Computed values

O vacancy with extra NH, near the a-HfO2/a-InGa3Zn2O8 interface, 0.2 Å from interface 1 on the amorphous HfO2 side / HSE06 hybrid DFT (remark: one site in one model; a metastable level; this method missed its lab check) / transition level above valence band of amorphous InGa3Zn2O8 (+1/0) 1.74 eV
an O vacancy near the interface of amorphous Al2O3 on amorphous InGa3Zn2O8, 2.4 Å into the amorphous InGa3Zn2O8 from interface 1, at a site bonded to 2 Ga + 2 Zn / HSE06 hybrid DFT (remark: one site in one model; the glass itself may hold the carrier; includes a wider rearrangement of the stack; not converged with the cell's size; a lower structure may be missing; this method missed its lab check) / transition level above valence band of amorphous InGa3Zn2O8 (+2/0) 2.63 eV / transition level below conduction band of amorphous InGa3Zn2O8 (+2/0) 0.23 eV / transition level above valence band of amorphous Al2O3 (+2/0) 2.38 eV / transition level below conduction band of amorphous Al2O3 (+2/0) 3.06 eV